Calculated properties

Formula  Symmetry  System  Method  Remark  Result  observed
trigonal IrSr6O  #162  -  HSE  -  electronic DOS in a window of about ±0.2 eV centered on the Fermi energy 0.578 states/eV per atom; Hill-averaged shear modulus GH 6.72 GPa; VRH-averaged elastic modulus E 17.81 GPa; second-order elastic constant C11 28.56 GPa; second-order elastic constant C12 9.20 GPa; second-order elastic constant C13 5.62 GPa  -
orthorhombic Ru3CoNb2  #65  -  r²SCAN  -  ΔHf -0.18 eV/atom  -
rutile SnO2  P42/mnm  -  GGA-PBEsol  -  ΔHf -1.70 eV/atom  formation enthalpy = -580.7 kJ/mol (tetragonal, 298 K)
trigonal ordered Rb0.5K0.5PbSb  #156  -  GGA-PBEsol  -  ΔHf -0.28 eV/atom  -
CaCoIn2  Cmcm  -  r²SCAN  -  ΔHf -0.19 eV/atom  -
trigonal Al2AuPd  #164  -  HSE  -  calculated electronic band gap 0.00 eV  -
cubic InCuPdTa  #216  -  GGA-PBEsol  -  ΔHf -0.08 eV/atom  -
tetragonal Cu2FeAl2  #139  -  MACE-MPA-0 (machine-learned potential)  -  ΔHf -0.28 eV/atom  -
monoclinic ordered Na2AuI2.5Cl0.5  #12  -  r²SCAN  doubtful  electron effective mass m* 0.31 m₀  -
Be3SeTe2  Cc  -  PET-MAD-S 1.6 (machine-learned potential)  -  ΔHf -0.60 eV/atom  -
tetragonal Co2PtSc  #123  spins up-down-up-down  r²SCAN  doubtful: it relaxed to a cell whose proportions differ from the given one's by over 8%  electronic DOS in a window of about ±0.4 eV centered on the Fermi energy 0.563 states/eV per atom; maximum atom-resolved spin moment 1.653 μ_B; ΔE with respect to the parallel-spin start -2.389 meV per Co atom  -
CdI2-type SiS2  #164  -  PET-OMat-S+D3(BJ) (machine-learned potential)  -  structural energy difference relative to the C2/m form -125.1 meV/atom  -
PbFCl-type CaFCl  -  +2.4% biaxial strain in the (001) plane, other dimensions held  DD-r2SCANH  -  calculated electronic band gap 9.36 eV  -
tetragonal Rh2SrSiGe  #129  -  HSE  -  lowest q = 0 optical phonon frequency ν_opt (minus sign if imaginary) 77.63 1/cm  -
Ga6NAs5  P3m1  -  PET-OMat-S (machine-learned potential)  -  ΔHf -0.20 eV/atom  -
monoclinic ordered YIn0.5Al0.5N2  #12  -  r²SCAN  doubtful  electron effective mass m* 0.49 m₀  -
Cu2CdGeS3Te  Cm  -  HSE  -  calculated electronic band gap 1.31 eV  -
Ba3Sc2Cr2As2O5  I4/mmm  -1% biaxial strain in the (100) plane  r²SCAN  -  unit-cell edge length c 28.67 Å; ρ_calc 5.566 g/cm^3; nearest-neighbor distance averaged over all atoms 2.344 Å; distance from arsenic to the closest atom in its first coordination shell 2.537 Å; distance from As to its farthest first-shell neighbor 2.556 Å; out-of-plane strain ε⊥ for the (100) orientation 0.997 %  -
RbFeGaF6  P312  -  GGA-PBEsol  -  lowest q = 0 optical phonon frequency ν_opt (minus sign if imaginary) -101.2 1/cm  -
tetragonal AlTaGe  #107  on the lattice of WAlGe  r²SCAN  -  nearest-neighbor distance averaged over all atoms 2.687 Å; average Ta-site bond length (14 nearest neighbors) 2.883 Å  -
monoclinic PbSn4SiN2  #10  -  HSE  -  ΔHf 0.61 eV/atom  -
trigonal CrTa5  #164  -  GGA-PBEsol  -  electronic DOS in a window of about ±0.2 eV centered on the Fermi energy 1.170 states/eV per atom  -
tetragonal Pt4Cu3Co  #123  -  vdW-DF-cx  -  net magnetic moment μ 0.33 μB/atom  -
L11 CuPt  -  -1.5% uniaxial strain along [11-20]  DFT-LDA  -  electronic DOS in a window of about ±0.2 eV centered on the Fermi energy 0.403 states/eV per atom; mean Fermi velocity ⟨vF⟩ 7.757 10⁵ m/s; E_strain 2.989 meV/atom; uniaxial stress (+ tensile, − compressive) -4.875 GPa  -
Y3NiZn2Al3  P-62m  -  MACE-MPA-0 (machine-learned potential)  without LO-TO splitting  top zone-centre optical mode 272 1/cm  -
orthorhombic ReMoW2Se8  #44  +3% biaxial strain in the (010) plane  rev-vdW-DF2  -  atomic volume 21.3 Å^3/atom  -
trigonal Cu7MgS5Se3  #156  -  GGA-PBEsol  -  ΔHf -0.27 eV/atom  -
monoclinic Ti2Ga2O7  #12  -  HSE  -  atomic volume 12.0 Å^3/atom  -
triclinic Rh2FeS4  #2  +1% uniaxial strain along [001]  r²SCAN  -  maximum atom-resolved spin moment 3.308 μ_B; E_strain 0.694 meV/atom; uniaxial stress (+ tensile, − compressive) 1.361 GPa  -
In2Al3BN6  R3  -  HSE  -  calculated direct gap Eg,dir 2.769 eV  -
TaW4ZrN6  P-6m2  -  MACE-MPA-0 (machine-learned potential)  -  Hill-averaged shear modulus GH 148.2 GPa; VRH-averaged elastic modulus E 389.5 GPa; second-order elastic constant C11 540.1 GPa; second-order elastic constant C12 249.8 GPa; second-order elastic constant C13 222.0 GPa; second-order elastic constant C33 681.6 GPa  -
orthorhombic Zn2MgTe3  #44  -  r²SCAN  -  calculated electronic band gap 2.12 eV  -